Computed values

Rb2TlZn2F7 (I4/mmm, No. 139) / HSE06 / theoretical band gap: 5.46 eV
BaNi6Ga12 (R-3m, No. 166) / r²SCAN / quadrupole coupling size (Ni): 4.23 MHz / highest NQR line (Ni): 2.29 MHz
Cs2RbPuCl6 (P21/c) / r2SCAN+U / magnetisation: 0.15 T
AuAlTe2 (P-1, No. 2) / r2SCAN+rVV10 shifted to the HSE06 gap / theoretical onset above band gap: 0.34 eV / onset of direct absorption at 10 per μm: 2.42 eV / direct absorption at 589 nm: 2.1 per μm / efficiency of an ideal solar cell 0.5 μm thick by direct absorption: 18.6 %
YPd2Ga (P63/mmc, No. 194) / r²SCAN / plasma frequency: 5.21 eV / rms Fermi velocity: 6.00 ×10⁵ m/s / resistivity times mean free path: 11.8 ×10⁻¹⁶ Ω m² / lowest plasma frequency: 4.22 eV / highest plasma frequency: 5.64 eV / resistivity times mean free path along best axis: 10.4 ×10⁻¹⁶ Ω m²
Ni6OF11 (Cm, No. 8) / r2SCAN+U / volume: 11.1 Å³ per atom
BaSn3S4 (Pm, No. 6), tin-119 Mössbauer spectra / r2SCAN+rVV10 / mean isomer shift against CaSnO3 or SnO2: 3.14 mm/s
MgMnMo2N4 (P2/c, No. 13) / r²SCAN / elastic constant (C44): 187 GPa / elastic constant (C55): 95.7 GPa / elastic constant (C66): 89.6 GPa / elastic constant (C15): -0.2 GPa / elastic constant (C25): -3.9 GPa / elastic constant (C35): 2.5 GPa
Zr2Ag3 (P4/nmm, No. 129) / r²SCAN / permittivity at 633 nm (ε1): -0.25 / permittivity at 633 nm (ε2): 22
Rb4SrMn3F12 (Im-3m, No. 229) / HSE06 / sizes of the largest moments within atomic spheres (Mn): 4.19 μB
Eu5Rh2 (C2/c, No. 15) / r²SCAN (remark: metallic, and in good metals electrons carry most of the heat) / bulk over shear modulus: 2.22 / longitudinal sound speed: 2.69 km/s / transverse sound speed: 1.43 km/s / mean sound speed: 1.59 km/s / Debye temperature: 154 K / minimum lattice thermal conductivity: 0.32 W/(m K)
K2NiP2 (Cmcm) / r²SCAN / mean electron mass: 1.50 electron masses